DFT results

[HSE06] Sr2ZnO3 [Immm], V_Zn⁰, cell size N_atoms = 30: theoretical largest eigenvalue gap in the neighborhood of the Fermi level = 1.828 eV, theoretical E_gap (HOMO-LUMO) = 1.094 eV, net spin magnetization integrated over the cell = 2 μB, largest local magnetic moment (spin contribution) = 0.322 μB
[r2SCAN] Zr2PdNi3In2 [P-4m2], Hf_Zr, 1 out of 8: energy of substitution = 0.1 eV